{"formula": "(110) CuMn4Ge surface", "sg": "P4/mmm, #123", "xc": "DFT (r2SCAN)", "surface energy [J m-2]": 1.1}
{"formula": "(111) SrSbAs2 surface", "sg": "C2/m, #12", "xc": "r²SCAN+rVV10", "surface energy [J m-2]": 0.6}
{"formula": "(101) chalcopyrite-type LiPN2 surface", "xc": "DFT (r2SCAN)", "remark": "may be polar", "surface energy [J m-2]": 2.4}
{"formula": "Ni2BeSi", "sg": "P21", "case": "(100) surface, no spin", "xc": "DFT (r2SCAN)", "surface energy [J m-2]": 2.0}
{"formula": "KFePdF6", "sg": "I4/mmm", "case": "(211) surface", "xc": "r²SCAN+U", "surface energy [J m-2]": 0.6}
{"formula": "(110) Mn2Ti4Sc surface", "sg": "I4/mmm, #139", "xc": "DFT-PBEsol", "surface energy [J m-2]": 2.0}
{"formula": "(110) TiScMnS4 surface", "sg": "Imma, #74", "xc": "DFT (r2SCAN)", "surface energy [J m-2]": 0.6}
{"formula": "(110) Al2BeGeN4 surface", "sg": "Pc, #7", "xc": "DFT (r2SCAN)", "remark": "may be polar", "surface energy [J m-2]": 2.3}
{"formula": "LiO2", "sg": "Cccm", "case": "(011) surface", "xc": "DFT (r2SCAN)", "remark": "perhaps lowered by a distortion", "surface energy [J m-2]": 0.4}
{"formula": "(213) Sn4Ni4Ta3 surface", "sg": "I-42m, #121", "case": "spin-paired calculation", "xc": "DFT (r2SCAN)", "surface energy [J m-2]": 1.9}
{"formula": "NbWS4", "sg": "P-6m2", "case": "(0001) surface", "xc": "DFT (r2SCAN)", "surface energy [J m-2]": 0.0}
{"formula": "(10-10) AlGa4Cu3V12N4 surface", "sg": "R3, #146", "xc": "DFT (r2SCAN)", "surface energy [J m-2]": 2.6}
{"formula": "(001) TiBaCs2Se5 surface", "sg": "P212121, #19", "xc": "r²SCAN+rVV10", "surface energy [J m-2]": 0.4}
{"formula": "(105) Co2MgGe2 surface", "sg": "I4/mmm, #139", "case": "spin-paired calculation", "xc": "DFT (r2SCAN)", "surface energy [J m-2]": 1.1}
{"formula": "(101) Sn2Ru2Fe2NbZr surface", "sg": "P-4m2, #115", "xc": "r²SCAN+rVV10", "surface energy [J m-2]": 2.2}
{"formula": "(10-17) Ir3Mn surface", "sg": "R-3m, #166", "xc": "DFT (r2SCAN)", "surface energy [J m-2]": 2.5}
{"formula": "(01-12) AuCoO2 surface", "sg": "R-3m, #166", "case": "spin-paired calculation", "xc": "DFT (r2SCAN)", "surface energy [J m-2]": 1.2}
{"formula": "Be4Ni3Al5O16", "sg": "P1", "case": "(11-2) surface", "xc": "DFT (r2SCAN)", "surface energy [J m-2]": 1.8}
{"formula": "(210) WV surface", "sg": "Pm-3m, #221", "xc": "DFT (r2SCAN)", "surface energy [J m-2]": 3.4}
{"formula": "(001) ThCr2Si2-type Co2SrSi2 surface", "case": "spin-paired calculation", "xc": "DFT (r2SCAN)", "surface energy [J m-2]": 1.2}
{"formula": "(101) ZrMgCu2S4 surface", "sg": "I-4, #82", "xc": "DFT (r2SCAN)", "surface energy [J m-2]": 0.5}
{"formula": "(211) BiWNb6 surface", "sg": "F4132, #210", "xc": "DFT (r2SCAN)", "surface energy [J m-2]": 2.1}
{"formula": "BaZnSb2Te5", "sg": "Cmcm", "case": "(023) surface", "xc": "DFT (r2SCAN)", "surface energy [J m-2]": 0.2}
{"formula": "(101) Al2RhFe surface", "sg": "I4/mmm, #139", "xc": "DFT (r2SCAN)", "surface energy [J m-2]": 2.1}